With r²SCAN, we obtain for rhombohedral ZnBi$_2$MnO$_6$ (space group R3, #146) a total magnetic moment per atom of 0.3 μB/atom. With LDA, we obtain for orthorhombic HfZr$_2$TiSi$_4$ (space group Pmm2, #25) (pressurized to 8 GPa) a density of electronic states g(E) within roughly 0.2 eV on either side of the Fermi level of 0.465 states/eV per atom.